First-principles data

B4 Ni1 Zr1 in Cmmm, #65 by r²SCAN => formation energy -0.6 eV/atom
Au1 Bi2 Ga1 in R3m, #160, at 6 GPa by r2SCAN-L => volume 29 Å³/atom
CaScGe2 in Amm2 by TPSS => volume 22 Å³/atom
Pt2 S2 Se1 Sn2 Te5 in Cm, #8 by r²SCAN (remark: doubtful: it relaxed to a cell whose proportions differ from the given one's by over 8%) => bulk modulus 26 GPa